Formula & Symmetry & Case & Method & Remark & Result \\
\hline
the Rh vacancy on Al-terminated CsCl-type RhAl(111) & - & ideal cut, lowest-energy termination & DFT-r2SCAN & not checked against measurements; this ideal face wouldn't be stable in equilibrium & harmonic transition state theory attempt frequency 9.3 THz; absolute value of the transition-state imaginary frequency 2.6 THz \\
silicon adatom on the C40 TaSi$_{2}$(11-20) face terminated by both silicon and tantalum & - & most stable bulk-truncated termination & DFT-r2SCAN & not checked against measurements; this ideal face wouldn't be stable in equilibrium & Vineyard pre-exponential factor of the jump rate across [001] 140 THz; imaginary frequency of the transition state across [001] (absolute value) 3.8 THz \\
the Si adatom on Si/Ta-terminated CuAl2-type Ta2Si(101) & - & ideal cut, lowest-energy termination & DFT-r2SCAN & not checked against measurements; this ideal face wouldn't be stable in equilibrium; the path runs obliquely to this direction & hop-rate prefactor along [-1-11] (Vineyard, harmonic approximation) 84 THz; imaginary frequency at the top of the migration barrier along [-1-11], given as a positive number 2.4 THz \\
the Al vacancy on Al/Hf-terminated CrB-type HfAl(001) & - & ideal cut & DFT-r2SCAN & not checked against measurements; this ideal face wouldn't be stable in equilibrium & hop-rate prefactor along [100] (Vineyard, harmonic approximation) 18 THz; imaginary frequency at the top of the migration barrier along [100], given as a positive number 2.5 THz \\
Sc vacancy on Al-terminated L12 Al3Sc(210) & - & most stable bulk-truncated termination & DFT-r2SCAN & not checked against measurements; its lowest form is Al vacancy plus Sc vacancy plus Al adatom; a lower form of the defect may exist; this ideal face wouldn't be stable in equilibrium & hop-rate prefactor along [001] (Vineyard, harmonic approximation) 470 THz; imaginary frequency at the top of the migration barrier along [001], given as a positive number 1.9 THz \\
surface Zr vacancy on Si/Zr-terminated ZrSi(111) (CrB structure) & - & most stable bulk-truncated termination & DFT-r2SCAN & not checked against measurements; the path runs obliquely to this direction & hop-rate prefactor along [1-10] (Vineyard, harmonic approximation) 9.6 THz; imaginary frequency at the top of the migration barrier along [1-10], given as a positive number 2.5 THz \\
surface Si vacancy on Hf/Si-terminated HfSi(110) (FeB structure) & - & unreconstructed & DFT-r2SCAN & not checked against measurements; a lower path may exist; uses lower magnetic states in which it wasn't relaxed; another, rearranged cut of this plane is lower; this ideal face wouldn't be stable in equilibrium & hop-rate prefactor along [001] (Vineyard, harmonic approximation) 55 THz; imaginary frequency at the top of the migration barrier along [001], given as a positive number 3.3 THz \\
the Si vacancy on Ni/Si-terminated MnP-type NiSi(010) & - & ideal cut & DFT-r2SCAN & not checked against measurements; its lowest form is 2 × Si vacancy plus Si on Ni's site plus Ni adatom; a lower form of the defect may exist; this ideal face wouldn't be stable in equilibrium & Vineyard pre-exponential factor of the jump rate across [100] 130 THz; imaginary frequency of the transition state across [100] (absolute value) 2.3 THz \\
Si adatom on the mixed Ru/Si-terminated RuSi(211) surface (CsCl structure) & - & unreconstructed & DFT-r2SCAN & not checked against measurements; this ideal face wouldn't be stable in equilibrium & Vineyard pre-exponential factor of the jump rate across [01-1] 10 THz; imaginary frequency of the transition state across [01-1] (absolute value) 3.4 THz \\
isolated Al adatom on C15-structured Al$_{2}$Lu(100) with Lu termination & - & most stable bulk-truncated termination & DFT-r2SCAN & not checked against measurements; uses lower magnetic states in which it wasn't relaxed; this ideal face wouldn't be stable in equilibrium & Vineyard attempt frequency (along the slower of two perpendicular surface axes) 46 THz; magnitude of the saddle's imaginary frequency (along the slower of two perpendicular surface axes) 2.7 THz \\
silicon vacancy on the Si/Ti-terminated (010) face of TiSi in the FeB structure & - & unreconstructed & DFT-r2SCAN & not checked against measurements; uses lower magnetic states in which it wasn't relaxed; this ideal face wouldn't be stable in equilibrium & hop-rate prefactor along [001] (Vineyard, harmonic approximation) 32 THz; imaginary frequency at the top of the migration barrier along [001], given as a positive number 3.6 THz \\
cobalt disilicide & Fm-3m & Co–Si vacancy pair & DFT-r2SCAN & not checked against measurements; the vibrations may not be converged with the k-points; the vibrations' electronic state is unsure & attempt frequency from Vineyard theory 13 THz \\